Simulation summary

compound	system	theory	remark	desorption energy of the gas-phase product [eV]
OH-terminated amorphous SiO2 (4.1 OH nm⁻²)	etch step (*O)3Si(OH) + H2O(g) + H2O(g) → (*O)2Si(OH)2 + *OH + H2O(g) (H2O breaking the Si-O back bond, with a second H2O as the proton's relay), initial d(Si-O) = 1.60, 1.63, 1.64, 1.64 Å at the reacting Si, 1.64 Å bond broken, cell area 1.45 nm²	HSE06-D3(BJ)//r²SCAN+rVV10 with a ωB97M-V cluster correction	not checked against measurements; a better way to the gas may need less; one patch of a glass that a learned potential made; one site of one small amorphous model; the surface is metastable, as it has a lower form	0.36